## CsRbTl₂Hg₂S₄ (P2), (001) biaxial strain, ε = +1%
r2SCAN results
theoretical smallest direct gap: 1.876 eV

## BiInSb₂S₆ (R3m)
optB88-vdW results
theoretical smallest direct gap: 0.702 eV

## scheelite-type CaWO₄, ε = +3% along [001], all other strain components zero
OFR2 results
theoretical smallest direct gap: 4.056 eV

## InSb-I, 2 GPa
B1WC results
theoretical smallest direct gap: 0.586 eV
experiment: InSb (cubic, F-43m) at ambient pressure: band gap 0.18 eV (300 K)

## K₂Al₂Se₃Te (C2), constrained to the Ag₂Al₂Se₃Te lattice
PBEsol results
theoretical smallest direct gap: 2.454 eV

## SrCaGe (F-43m)
GLLB-SC results
theoretical smallest direct gap: 1.383 eV

## Li₂InBS₄ (I-4)
HSE06 results
theoretical smallest direct gap: 4.145 eV

## Sr2BeN2 (I4/mmm)
HSE06 results
theoretical smallest direct gap: 1.825 eV